Simulation summary

ZnO, point defect Agᵢ by a hydrogen-like model (on r²SCAN's band mass) (remark: a hydrogen-like estimate) -> donor ionization energy ΔED from the conduction band edge 0.03 eV, trap depth of the deepest defect level, relative to the nearest band edge 0.03 eV
RhSe2Cl7 [P21/c], Zn on Rh's site by r²SCAN+rVV10, against HSE06's band edges -> donor ionization energy ΔED from the conduction band edge 1.98 eV, acceptor transition level relative to the valence band maximum 1.89 eV, trap depth of the deepest defect level, relative to the nearest band edge 1.35 eV
Ag₂CdSiSe₂S₂ [C2], point defect Bi(Se) by r²SCAN, against HSE06's band edges -> donor ionization energy ΔED from the conduction band edge 1.07 eV, acceptor transition level relative to the valence band maximum 1.44 eV, trap depth of the deepest defect level, relative to the nearest band edge 0.65 eV
cubic diamond (C), point defect Tl(C) by r²SCAN, against HSE06's band edges -> donor ionization energy ΔED from the conduction band edge 4.12 eV, acceptor transition level relative to the valence band maximum 2.15 eV, trap depth of the deepest defect level, relative to the nearest band edge 2.15 eV
Ag2(ClO4)(SCN) [C2/c], interstitial Na by r²SCAN, against HSE06's band edges -> donor ionization energy ΔED from the conduction band edge 1.69 eV, acceptor transition level relative to the valence band maximum 2.36 eV, trap depth of the deepest defect level, relative to the nearest band edge 1.69 eV
Zn₂AlO₂N [Cmc2₁], point defect Ru(Al) by r²SCAN, against HSE06's band edges -> donor ionization energy ΔED from the conduction band edge 0.77 eV, trap depth of the deepest defect level, relative to the nearest band edge 1.44 eV
ordered Sn₀.₁₂₅Ge₀.₈₇₅Te [R3m], point defect Kᵢ by a hydrogen-like model (on r²SCAN+rVV10's band mass) (remark: a hydrogen-like estimate) -> donor ionization energy ΔED from the conduction band edge 0.00 eV, trap depth of the deepest defect level, relative to the nearest band edge 0.00 eV
AgIn3Sb2Te2 [P-4m2], interstitial P by r²SCAN+rVV10, against HSE06's band edges -> donor ionization energy ΔED from the conduction band edge 0.16 eV, acceptor transition level relative to the valence band maximum 0.29 eV, trap depth of the deepest defect level, relative to the nearest band edge 0.16 eV
Mg₂Cd₃TeS₄ [I4̄m2], point defect Bi(S) by r²SCAN+rVV10, against HSE06's band edges -> donor ionization energy ΔED from the conduction band edge 1.56 eV, acceptor transition level relative to the valence band maximum 0.92 eV, trap depth of the deepest defect level, relative to the nearest band edge 0.86 eV
Zn₂SnSiN₄ [Pmn2₁], point defect Cr(Sn) by r²SCAN, against HSE06's band edges -> donor ionization energy ΔED from the conduction band edge 1.36 eV, trap depth of the deepest defect level, relative to the nearest band edge 1.20 eV
ordered Mg₀.₇₅Cd₀.₂₅S [P4̄3m], point defect Pd(Mg) by r²SCAN, against HSE06's band edges -> donor ionization energy ΔED from the conduction band edge 2.65 eV, acceptor transition level relative to the valence band maximum 2.34 eV, trap depth of the deepest defect level, relative to the nearest band edge 1.43 eV
ordered Mg₀.₂₅Zn₀.₇₅S [P4̄3m], point defect Tl(Mg) by r²SCAN, against HSE06's band edges -> donor ionization energy ΔED from the conduction band edge 1.24 eV, acceptor transition level relative to the valence band maximum 2.82 eV, trap depth of the deepest defect level, relative to the nearest band edge 1.24 eV